Q: What does hybrid DFT (HSE06) give for Ru substituting for Fe (Ru<sub>Fe</sub>) in Al<sub>8</sub>Fe<sub>4</sub>Sc [I4/mmm, no. 139] (1/8 substitution)?
A: The density of states within about 0.4 eV of the Fermi energy is 0.328 states/eV per atom, the spin polarisation near the Fermi level is -25.23 %, the M<sub>tot</sub> per cell is 15.83 μB and the max. atomic spin moment m<sub>s</sub> is 2.570 μB.

Q: What does optB88-vdW give for a (110)-oriented CuGaIrPd surface [F-43m, no. 216] (film thickness 4.2 Å)?
A: The work function is 5.2 eV.

Q: What does DFT (LDA) give for a (10-10)-oriented ReB2-type ruthenium diboride surface (film thickness 10.0 Å) (remark: doubtful: it includes the strain energy of another functional's geometry)?
A: The surface energy γ is 2.6 J m⁻².

Q: What does DFT-PBEsol give for BiMnS<sub>2</sub> [C2/m, no. 12]?
A: The v<sub>L</sub> (polycrystal) is 3.965 km s⁻¹, the S-wave velocity of the polycrystalline material is 1.654 km s⁻¹ and the Θ<sub>D</sub> (elastic) is 206.1 K.

Q: What does DFT (r2SCAN) give for Ru substituting for Ir (Ru<sub>Ir</sub>) in Cs<sub>3</sub>IrO<sub>4</sub> [I4/mmm, no. 139] (1/4 substitution) (remark: doubtful: the run may have ended in a false, metastable or unconverged electronic or spin state)?
A: The average distance from the dopant site to its 4 nearest neighbors is 1.836 angstrom.

Q: What does hybrid DFT (HSE06) give for Hg substituting for Li (Hg<sub>Li</sub>) in LaLi<sub>2</sub>NaP<sub>2</sub> [P-3m1, no. 164] (1/18 substitution)?
A: The computed largest energy gap near the Fermi level is 1.145 eV and the computed energy gap between occupied and unoccupied states is 0.000 eV.

Task: estimate the DFT-PBEsol result for a (100)-oriented GaPd<sub>2</sub>SnSr surface [P4/nmm, no. 129] (film thickness 6.9 Å).
Answer: work function 3.7 eV

Task: estimate the DFT-PBEsol result for a (010)-oriented BS<sub>2</sub>Se<sub>3</sub>Y<sub>6</sub> surface [C2/m, no. 12] (film thickness 11.7 Å).
Answer: density of states within about 0.2 eV of the Fermi energy 0.457 states/eV per atom